Simulation summary

Task: estimate the BLYP result for ordered Sn0.1Ge0.9 (I-4m2).
Answer: electronic density of states near the Fermi level (within about 0.4 eV) 0.050 states/eV per atom

Q: What does r2SCAN+rVV10 give for Fe3Ni2Pt4 (C2/m) (remark: doubtful: it includes the strain energy of another functional's geometry)?
A: The formation energy is -0.3 eV/atom.